DFT results

bare cubic TaN(100), distorted, reaction Ru(acac)3 → C15H20O6Ru* + H* (by C-H scission, on the surface's metal atoms; Ru(acac)3 = tris(acetylacetonato)ruthenium), 1.54 nm² cell, gas at 10 Pa / transition-state theory on rev-vdW-DF2//r²SCAN+rVV10 (remark: this method missed its lab check on sticking probabilities; crowded by its periodic images; its electronic state is in doubt; the adsorbed molecule has a nearly broken bond; the ideal slab's distortion is peculiar to this cell; with estimated vibrations) / decadic logarithm of the rate coefficient in s⁻¹ for reaction out of the adsorbed state at 250 °C: 6.2
a-SiO2 with an OH site density of 4.1 sites/nm², bis(ethylcyclopentadienyl)ruthenium adsorbed on a full inhibitor layer of (tert-butyl)(dimethylamino)dimethylsilane (bound by SiMe2(tBu)(NMe2) + H* → SiC6H15* + C2H7N; 2.1 per nm²), less one molecule per cell,, at a gas pressure of 10 Pa, in a 1.45 nm² simulation cell / transition-state theory on optB88-vdW//r²SCAN+rVV10 (remark: not checked against measurements; one patch of a glass that a learned potential made; the slab has a lower form; with estimated vibrations) / log10 of the fractional coverage of physisorbed or chemisorbed intact molecules in equilibrium with the gas at 250 °C, not counting reactions: -3.2
Cu (111), bare, reaction Ru(EtCp)2 → C14H17Ru* + H* (by C-H scission; Ru(EtCp)2 = bis(ethylcyclopentadienyl)ruthenium) at a full inhibitor layer of butyl(dimethylamino)dimethylsilane (bound by SiMe2(nBu)(NMe2) → SiC8H20N* + ½ H2; 1.3 per nm²), less one molecule per cell,, at a gas pressure of 10 Pa, in a 1.48 nm² simulation cell / transition-state theory on optB88-vdW//r²SCAN+rVV10 (remark: not checked against measurements; an unconfirmed saddle; the inhibitors move aside, over an unknown barrier; with estimated vibrations) / Arrhenius activation energy of the reaction from the adsorbed state at 250 °C: 1.51 eV / decadic logarithm of the rate coefficient in s⁻¹ for reaction out of the adsorbed state at 250 °C: -0.6 / log10 of the reverse rate constant in s⁻¹ at 250 °C: 9.3 / log10 of the reactive uptake coefficient at 250 °C: -8.1
amorphous Si3N4 functionalized with fluorine at 4.3 atoms/nm² and NH at 4.3 groups/nm², reaction N-H* + Ru(dmbd)(CO)3 → N-Ru(CO)3(dmbd·H)* (Ru(dmbd)(CO)3 = tricarbonyl(2,3-dimethylbutadiene)ruthenium), at a gas pressure of 10 Pa, in a 1.16 nm² simulation cell / transition-state theory on optB88-vdW//r²SCAN+rVV10 (remark: r2SCAN+rVV10 missed its lab check on sticking probabilities; its edge-sharing tetrahedra may be unusually reactive; one patch of a glass that a learned potential made; the product can fall back, so it assumes a further step that takes 1 s; the slab has a lower form; with estimated vibrations) / log10 of the net rate per site in s⁻¹ at 150 °C, ignoring competing reactions: -13.3 / log10 of the net rate per site in s⁻¹ at 250 °C, ignoring competing reactions: -12.2 / log10 of the net rate per site in s⁻¹ at 350 °C, ignoring competing reactions: -12.7 / log10 of the net rate per site in s⁻¹ at 450 °C, ignoring competing reactions: -13.0
W native oxide, modeled as a-WO3 with 4.1 OH/nm², reaction O-H* + Hf(NMe2)4 → O-Hf(NMe2)3* + HNMe2 (Hf(NMe2)4 = tetrakis(dimethylamido)hafnium) at a full inhibitor layer of butylphosphonic acid (bound by BuPO3H2 + OH* → PC4H10O3* + H2O; 1.4 per nm²), less one molecule per cell,, simulation cell cross-section 1.46 nm² / HSE06-D3(BJ)//r²SCAN+rVV10 (remark: not checked against measurements; its electronic state is in doubt; may be too low, as electrons probably enter the slab's coarsely sampled conduction band; one patch of a glass that a learned potential made) / reaction energy before product desorption, relative to the separated reactants: -2.04 eV / ΔE, separated reactants → separated products: -1.53 eV
wurtzite CoO(0001) with 5.7 bridging OH per nm² (a model of cobalt's native oxide), carrying the product of MoOF4 → MoOF3* + F*, H2 adsorbed, at a gas pressure of 10 Pa, in a 1.40 nm² simulation cell / transition-state theory on optB88-vdW//r²SCAN+rVV10 (remark: not checked against measurements; the precursor's own reaction is doubtful; this method nearly closes the oxide's gap) / log10 of the fractional coverage of physisorbed or chemisorbed intact molecules in equilibrium with the gas at 250 °C, not counting reactions: -7.5
bare TiN(100), tricarbonyl(trimethylenemethane)ruthenium adsorbed on a full inhibitor layer of phenol (bound by phenol → C6H5O* + ½ H2; 5.6 per nm²), 1.78 nm² cell / transition-state theory on optB88-vdW//r²SCAN+rVV10 (remark: not checked against measurements; with estimated vibrations) / base-10 logarithm of the rate constant for desorption of the intact molecule in s⁻¹ at 150 °C: 12.6
a-HfO2 with an OH site density of 6.7 sites/nm², reaction O-H* + ZnEt2 → O-ZnEt* + C2H6 (ZnEt2 = diethylzinc) at a full inhibitor layer of (dimethylamino)trimethylsilane (bound by SiMe3(NMe2) + H* → SiC3H9* + C2H7N; 2.5 per nm²), less one molecule per cell,, at a gas pressure of 10 Pa, in a 1.19 nm² simulation cell / transition-state theory on r²SCAN+rVV10 (remark: not checked against measurements; one patch of a glass that a learned potential made; with estimated vibrations) / Arrhenius activation energy of the reaction from the adsorbed state at 250 °C: 0.26 eV / log10 of the pre-exponential factor for the reaction from the adsorbed state in s⁻¹ at 250 °C: 13.2 / decadic logarithm of the rate coefficient in s⁻¹ for reaction out of the adsorbed state at 250 °C: 10.7 / log10 of the reverse rate constant in s⁻¹ at 250 °C: -0.5 / Arrhenius activation energy for desorption of the gaseous product at 250 °C: 0.30 eV / log10 of the prefactor of desorption of the gaseous product in s⁻¹ at 250 °C: 14.6